- FeK2C4O4 (No. 70): OFR2 calculated largest Eg near the Fermi energy 3.626 eV, calculated E_LUMO − E_HOMO 3.626 eV